Relaxed structures from a DFT study of SiH3SiH2SiH2 adsorbed on Si-terminated HfSi(210) (axes b < c < a)

They can include metastable forms and reference structures, such as a clean host or a free molecule. Learned potentials proposed many of the starting structures, and made any amorphous part.

A slab (H7Hf24Si27), relaxed in rev-vdW-DF2 with the first 20 atoms held:
58
Lattice="11.48 0 0 -4.7718 9.3161 0 0 0 22.5" pbc="T T F"
Si 0.788 1.233 6
Si 4.815 4.577 6
Si -1.598 5.891 6
Si 2.429 9.235 6
Hf 9.566 1.217 6.156
Hf 3.223 2.393 6.156
Hf 7.18 5.875 6.156
Hf 0.837 7.051 6.156
Hf 6.514 2.595 6.669
Hf 0.172 3.771 6.669
Hf 4.129 7.253 6.669
Hf -2.214 8.428 6.669
Si 4.923 0.411 6.825
Si 8.95 3.754 6.825
Si 2.537 5.069 6.825
Si 6.564 8.412 6.825
Si 2.329 3.303 8.543
Si 7.395 4.618 8.543
Si -0.057 7.961 8.543
Si 5.009 9.276 8.543
Hf 4.687 4.627 8.744
Hf 2.303 9.267 8.746
Hf 0.729 1.119 8.754
Hf -1.66 5.763 8.783
Hf 4.031 1.344 9.227
Hf 9.187 2.473 9.237
Hf 1.645 6 9.247
Hf 6.796 7.143 9.26
Si -2.308 8.442 9.321
Si 6.453 2.517 9.37
Si 0.075 3.767 9.369
Si 4.063 7.189 9.373
Si 4.898 3.334 11.248
Hf 2.235 3.35 11.182
Hf 7.354 4.497 11.248
Si -2.531 6.794 11.238
Hf -0.145 8.017 11.18
Hf 4.989 9.193 11.187
Si -0.111 2.08 11.327
Si 2.563 7.994 11.366
Hf 1.604 0.093 11.624
Hf 6.749 1.289 11.71
Hf -0.824 4.755 11.728
Hf 4.343 5.891 11.691
Si 3.969 1.223 12.041
Si 9.122 2.461 12.004
Si 1.594 5.865 12.062
Si 6.654 7.237 12.056
Si 8.558 5.481 13.361
H 6.343 1.822 13.629
Si 6.9 3.353 13.69
H -1.4 4.997 13.671
H 4.396 5.574 13.762
Si 4.999 4.431 14.618
H -3.129 6.251 14.627
H 7.848 3.163 14.852
H 3.808 3.61 14.992
H 5.407 5.251 15.805

A slab (H7Hf24Si27), relaxed in rev-vdW-DF2 with the first 20 atoms held:
58
Lattice="11.48 0 0 -4.7718 9.3161 0 0 0 22.5" pbc="T T F"
Si 0.788 1.233 6
Si 4.815 4.577 6
Si -1.598 5.891 6
Si 2.429 9.235 6
Hf 9.566 1.217 6.156
Hf 3.223 2.393 6.156
Hf 7.18 5.875 6.156
Hf 0.837 7.051 6.156
Hf 6.514 2.595 6.669
Hf 0.172 3.771 6.669
Hf 4.129 7.253 6.669
Hf -2.214 8.428 6.669
Si 4.923 0.411 6.825
Si 8.95 3.754 6.825
Si 2.537 5.069 6.825
Si 6.564 8.412 6.825
Si 2.329 3.303 8.543
Si 7.395 4.618 8.543
Si -0.057 7.961 8.543
Si 5.009 9.276 8.543
Hf 0.75 1.093 8.737
Hf 4.682 4.627 8.746
Hf 2.3 9.29 8.729
Hf -1.658 5.769 8.754
Hf 4.023 1.335 9.232
Hf 9.14 2.481 9.24
Hf 1.649 6 9.236
Si 6.419 2.535 9.335
Si 0.054 3.78 9.348
Hf 6.808 7.143 9.262
Si 4.075 7.185 9.347
Si -2.295 8.402 9.362
Si -0.183 2.095 11.075
Hf 2.223 3.337 11.213
Hf 7.351 4.53 11.178
Hf -0.118 7.99 11.192
Si 2.573 7.992 11.212
Si 4.934 3.324 11.32
Si -2.492 6.713 11.364
Hf 5.048 9.152 11.432
Hf 6.713 1.239 11.619
Hf 4.389 5.915 11.615
Hf 1.612 0.099 11.665
Hf -0.699 4.732 11.733
Si 4.008 1.184 12.047
Si 9.037 2.646 12.037
Si 1.683 5.925 12.052
Si 6.729 7.092 12.067
H 4.392 8.606 13.291
H 6.979 0.79 13.593
Si 8.587 0.83 13.559
Si 0.767 3.099 13.581
H 1.439 0.19 13.665
Si -0.032 0.865 13.712
H -0.442 4.141 13.714
H 1.53 3.49 14.82
H 11.113 0.216 15.029
H 8.795 1.048 15.018

A slab (H7Hf24Si27), relaxed in rev-vdW-DF2 with the first 20 atoms held:
58
Lattice="11.48 0 0 -4.7718 9.3161 0 0 0 22.5" pbc="T T F"
Si 0.788 1.233 6
Si 4.815 4.577 6
Si -1.598 5.891 6
Si 2.429 9.235 6
Hf 9.566 1.217 6.156
Hf 3.223 2.393 6.156
Hf 7.18 5.875 6.156
Hf 0.837 7.051 6.156
Hf 6.514 2.595 6.669
Hf 0.172 3.771 6.669
Hf 4.129 7.253 6.669
Hf -2.214 8.428 6.669
Si 4.923 0.411 6.825
Si 8.95 3.754 6.825
Si 2.537 5.069 6.825
Si 6.564 8.412 6.825
Si 2.329 3.303 8.543
Si 7.395 4.618 8.543
Si -0.057 7.961 8.543
Si 5.009 9.276 8.543
Hf 0.749 1.104 8.749
Hf 2.306 9.265 8.748
Hf 4.68 4.601 8.771
Hf -1.652 5.767 8.758
Hf 4.036 1.334 9.246
Hf 9.175 2.494 9.208
Hf 1.637 6 9.237
Si 6.451 2.518 9.347
Hf 6.798 7.157 9.273
Si 0.08 3.767 9.362
Si 4.066 7.172 9.355
Si -2.296 8.415 9.356
Si -0.196 2.083 11.195
Hf 7.387 4.497 11.182
Hf -0.127 7.965 11.176
Hf 4.981 9.175 11.247
Hf 2.227 3.299 11.277
Si -2.492 6.71 11.341
Si 2.569 7.967 11.329
Si 4.961 3.3 11.377
Hf 6.755 1.228 11.613
Hf 4.342 5.888 11.631
Hf 1.599 0.117 11.665
Hf -0.791 4.717 11.703
Si 4.072 1.13 12.028
Si 9.031 2.537 11.997
Si 1.609 5.87 12.037
Si 6.692 7.076 12.05
H 9.824 0.018 13.322
H 2.213 3.388 13.297
Si 6.57 8.937 13.576
Si 1.444 2.013 13.675
H -0.718 4.543 13.8
Si -0.307 3.306 14.641
H 2.299 1.715 14.883
H 6.439 8.536 15.017
H 9.891 2.686 15.089
H 0.285 4.037 15.812

A slab (H7Hf24Si27), relaxed in rev-vdW-DF2 with the first 20 atoms held:
58
Lattice="11.48 0 0 -4.7718 9.3161 0 0 0 22.5" pbc="T T F"
Si 0.788 1.233 6
Si 4.815 4.577 6
Si -1.598 5.891 6
Si 2.429 9.235 6
Hf 9.566 1.217 6.156
Hf 3.223 2.393 6.156
Hf 7.18 5.875 6.156
Hf 0.837 7.051 6.156
Hf 6.514 2.595 6.669
Hf 0.172 3.771 6.669
Hf 4.129 7.253 6.669
Hf -2.214 8.428 6.669
Si 4.923 0.411 6.825
Si 8.95 3.754 6.825
Si 2.537 5.069 6.825
Si 6.564 8.412 6.825
Si 2.329 3.303 8.543
Si 7.395 4.618 8.543
Si -0.057 7.961 8.543
Si 5.009 9.276 8.543
Hf -1.648 5.758 8.736
Hf 0.748 1.087 8.757
Hf 4.679 4.61 8.753
Hf 2.305 9.274 8.755
Hf 9.172 2.494 9.214
Hf 6.804 7.137 9.241
Hf 4.013 1.327 9.27
Si 6.439 2.519 9.345
Si 0.076 3.759 9.348
Hf 1.639 5.993 9.251
Si 4.073 7.176 9.352
Si -2.296 8.39 9.372
Si -0.201 2.104 11.166
Hf 7.405 4.516 11.168
Hf -0.107 7.978 11.179
Hf 2.226 3.287 11.259
Si 4.993 3.341 11.304
Si -2.487 6.716 11.335
Si 2.617 8.041 11.349
Hf 5.037 9.161 11.293
Hf 6.792 1.274 11.617
Hf 4.4 5.913 11.611
Hf 1.552 0.072 11.695
Hf -0.759 4.73 11.685
Si 9.059 2.575 12.02
Si 1.652 5.935 11.974
Si 6.718 7.096 12.046
Si 4.142 1.186 12.051
H 4.896 9.167 13.357
H 2.359 0.063 13.48
Si 2.293 1.786 13.55
Si 1.24 4.224 13.57
Si 11.114 0.396 13.721
H -0.359 4.239 13.678
H -0.693 1.714 14.382
H 6.685 8.771 14.84
H 1.575 4.7 14.948
H 2.725 1.817 14.982

A slab (H7Hf24Si27), relaxed in rev-vdW-DF2 with the first 20 atoms held:
58
Lattice="11.48 0 0 -4.7718 9.3161 0 0 0 22.5" pbc="T T F"
Si 0.788 1.233 6
Si 4.815 4.577 6
Si -1.598 5.891 6
Si 2.429 9.235 6
Hf 9.566 1.217 6.156
Hf 3.223 2.393 6.156
Hf 7.18 5.875 6.156
Hf 0.837 7.051 6.156
Hf 6.514 2.595 6.669
Hf 0.172 3.771 6.669
Hf 4.129 7.253 6.669
Hf -2.214 8.428 6.669
Si 4.923 0.411 6.825
Si 8.95 3.754 6.825
Si 2.537 5.069 6.825
Si 6.564 8.412 6.825
Si 2.329 3.303 8.543
Si 7.395 4.618 8.543
Si -0.057 7.961 8.543
Si 5.009 9.276 8.543
Hf 4.688 4.606 8.748
Hf -1.645 5.766 8.744
Hf 0.737 1.107 8.757
Hf 2.297 9.287 8.756
Hf 9.164 2.488 9.245
Hf 1.64 5.998 9.214
Hf 4.037 1.34 9.258
Si 0.069 3.757 9.337
Hf 6.789 7.137 9.26
Si -2.314 8.415 9.344
Si 6.448 2.528 9.39
Si 4.061 7.18 9.372
Hf 2.225 3.376 11.176
Hf 7.356 4.555 11.19
Hf -0.183 7.99 11.206
Si -0.149 2.096 11.312
Si -2.526 6.723 11.308
Si 2.518 8.002 11.257
Hf 4.993 9.157 11.262
Si 4.948 3.364 11.354
Hf 1.556 0.065 11.618
Hf -0.793 4.739 11.62
Hf 4.351 5.955 11.713
Hf 6.712 1.248 11.768
Si 3.885 1.268 12.007
Si 9.046 2.609 11.998
Si 1.6 5.863 12.005
Si 6.723 7.157 12.073
H 9.827 0.14 13.204
H -0.133 7.746 13.268
H 3.955 6.416 13.647
H 7.649 1.248 13.651
Si 4.445 7.982 13.707
Si 0.253 9.206 13.689
Si 2.506 9.224 14.398
H 4.113 0.158 14.851
H 5.376 7.846 14.876
H 7.303 0.481 15.79

A slab (H7Hf24Si27), relaxed in rev-vdW-DF2 with the first 20 atoms held:
58
Lattice="11.48 0 0 -4.7718 9.3161 0 0 0 22.5" pbc="T T F"
Si 0.788 1.233 6
Si 4.815 4.577 6
Si -1.598 5.891 6
Si 2.429 9.235 6
Hf 9.566 1.217 6.156
Hf 3.223 2.393 6.156
Hf 7.18 5.875 6.156
Hf 0.837 7.051 6.156
Hf 6.514 2.595 6.669
Hf 0.172 3.771 6.669
Hf 4.129 7.253 6.669
Hf -2.214 8.428 6.669
Si 4.923 0.411 6.825
Si 8.95 3.754 6.825
Si 2.537 5.069 6.825
Si 6.564 8.412 6.825
Si 2.329 3.303 8.543
Si 7.395 4.618 8.543
Si -0.057 7.961 8.543
Si 5.009 9.276 8.543
Hf 0.76 1.099 8.728
Hf -1.652 5.772 8.748
Hf 4.675 4.601 8.76
Hf 2.299 9.267 8.757
Hf 4.032 1.333 9.242
Hf 1.646 6.007 9.227
Hf 6.786 7.141 9.24
Hf 9.184 2.512 9.267
Si 0.092 3.773 9.347
Si 6.452 2.518 9.363
Si 4.067 7.182 9.363
Si -2.307 8.411 9.368
Si -0.171 2.049 11.119
Hf 7.359 4.538 11.193
Hf -0.148 7.991 11.178
Hf 4.986 9.164 11.181
Hf 2.216 3.306 11.299
Si 4.965 3.276 11.305
Si -2.545 6.741 11.356
Si 2.572 7.975 11.354
Hf 6.724 1.22 11.631
Hf -0.811 4.756 11.648
Hf 1.572 0.128 11.706
Hf 4.344 5.872 11.691
Si 4.049 1.136 12.039
Si 1.539 5.898 11.982
Si 9.035 2.503 12.136
Si 6.644 7.189 12.05
H 1.073 0.575 13.617
Si 1.291 2.179 13.66
H -0.667 4.582 13.709
H 4.204 5.503 13.657
Si 3.17 4.261 13.752
Si -0.924 3.026 13.925
H 4.102 3.359 14.514
H 2.263 4.879 14.781
H 1.971 2.131 15.008
H 9.808 3.114 15.226
